Calculated properties

[r2SCAN+rVV10] C2H4 on amorphous HfO2 with 6.7 OH/nm², associative (non-dissociative) adsorption at 0.84 nm⁻² (remark: one small patch, and a learned potential made the glass): shortest interfacial C-Hf bond, adsorbate C to substrate Hf = 3.15 angstrom, maximum change in C–C bond length upon adsorption = 0.006 angstrom, maximum change in C–H bond length upon adsorption = 0.002 angstrom